- clean TiN(100), reaction Ru(tmm)(CO)3 → Ru(tmm)(CO)2* + CO* (Ru(tmm)(CO)3 = tricarbonyl(trimethylenemethane)ruthenium) at a full inhibitor layer of pyridine (bound by pyridine → C5H4N* + ½ H2; 4.5 per nm²), less one molecule per cell,, 1.78 nm² cell, gas at 10 Pa: transition-state theory on optB88-vdW//r²SCAN+rVV10 (remark: not checked against measurements; with estimated vibrations) Arrhenius activation energy of the reaction from the adsorbed state at 250 °C 1.73 eV, log10(k/s⁻¹) from the adsorbed state at 250 °C -5.4, log10 k_r (reverse reaction, k_r in s⁻¹) at 250 °C 1.1, log10(forward TOF / s⁻¹) at 250 °C, without the back reaction -14.1
- clean Ru(0001), reaction Hf(NMe2)4 → C8H23HfN4* + H* (by C-H scission; Hf(NMe2)4 = tetrakis(dimethylamido)hafnium) at a full inhibitor layer of butylamine (bound by BuNH2 → C4H10N* + ½ H2; 2.5 per nm²), less one molecule per cell,, 1.57 nm² cell, gas at 10 Pa: transition-state theory on rev-vdW-DF2//r²SCAN+rVV10 (remark: not checked against measurements; with estimated vibrations) Arrhenius activation energy of the reaction from the adsorbed state at 250 °C 0.35 eV, log10(k/s⁻¹) from the adsorbed state at 250 °C 9.8, log10 k_r (reverse reaction, k_r in s⁻¹) at 250 °C 3.7, log10 of the reaction probability at 250 °C -0.6